* Sb2S3 (R-3c), using the Sb2Se3 cell parameters: r²SCAN theoretical lowest direct bandgap 1.298 eV; vs measured: unstrained Sb2S3 (Pnma): smallest direct gap 1.72 eV (single crystal, optical absorption)